Calculated properties

With DD-PBE0 on HSE06 geometries, we obtain for the C-C pair (C(N)–C(N)) in aluminium nitride (charge -1, spin 1/2, about Cs symmetry, nucleus: N with 4 Al at 1.88 to 1.92 Å, 3.08 Å from the atom with the most spin, mean of 2 alike) an isotropic hyperfine parameter A_iso of ¹⁴N of 3.70 MHz, a dipolar hyperfine coupling T of ¹⁴N (A∥ = A_iso + 2T) of 1.27 MHz, an e²Qq/h (¹⁴N) of -0.05 MHz and a local spin population from Voronoi analysis of 0.023 electrons. With PBEsol on HSE06 geometries, we obtain for the Mg-Hf pair (Mg(Si)–Hf(Si)) in beta-trisilicon tetranitride (space group P63/m, hexagonal) (charge -1, spin 1/2, about Cs symmetry, nucleus: N with 3 Si at 1.75 to 1.77 Å, 2.86 Å from the atom with the most spin, mean of 2 alike) an isotropic hyperfine parameter A_iso of ¹⁴N of 4.75 MHz, a dipolar hyperfine coupling T of ¹⁴N (A∥ = A_iso + 2T) of 4.92 MHz, an e²Qq/h (¹⁴N) of -1.23 MHz and a local spin population from Voronoi analysis of 0.093 electrons. With r2SCAN on HSE06 geometries, we obtain for the vacancy-Si pair (V(B)–Si(B)) in cubic boron nitride (charge 0, spin 1, about Cs symmetry, nucleus: N with 3 B at 1.50 to 1.52 Å, 2.8 Å from the atom with the most spin, mean of 2 alike) (remark: in a test radical the isotropic part was over 25% off the all-electron value) an isotropic hyperfine parameter A_iso of ¹⁴N of 25.8 MHz and a dipolar hyperfine coupling T of ¹⁴N (A∥ = A_iso + 2T) of 11.8 MHz. Calculations on the P-Li pair (P(N)–Li(Ga)) in gallium mononitride (charge +1, spin 1/2, about C1 symmetry, nucleus: N with 1 Li at 1.88 Å and 3 Ga at 1.89 to 1.91 Å, 2.94 Å from the atom with the most spin, mean of 2 alike) with PBEsol on HSE06 geometries (remark: this charge is never the stable one) yield an isotropic hyperfine parameter A_iso of ¹⁴N of 10.7 MHz, a dipolar hyperfine coupling T of ¹⁴N (A∥ = A_iso + 2T) of 4.44 MHz, an e²Qq/h (¹⁴N) of -1.55 MHz and a local spin population from Voronoi analysis of 0.092 electrons. With PBEsol on HSE06 geometries, we obtain for Sc at the Si position in sinoite (disilicon dinitride oxide) (charge 0, spin 1/2, about C1 symmetry, nucleus: N with 2 Si at 1.75 Å and 1 Sc at 2.19 Å, with the most spin) an isotropic hyperfine parameter A_iso of ¹⁴N of 12.1 MHz, a dipolar hyperfine coupling T of ¹⁴N (A∥ = A_iso + 2T) of 24.2 MHz, an e²Qq/h (¹⁴N) of 2.76 MHz and a local spin population from Voronoi analysis of 0.531 electrons. With DD-PBE0 on HSE06 geometries, we obtain for the Li-N pair (Li(i)–N(O)) in α-quartz silicon(IV) oxide (charge +1, spin 1/2, about C1 symmetry, nucleus: N with 2 Si at 1.72 to 1.73 Å and 1 Li at 2.00 Å, part of the defect and with the most spin) an isotropic hyperfine parameter A_iso of ¹⁴N of 29.0 MHz, a dipolar hyperfine coupling T of ¹⁴N (A∥ = A_iso + 2T) of 40.6 MHz, an e²Qq/h (¹⁴N) of 5.88 MHz and a local spin population from Voronoi analysis of 0.899 electrons.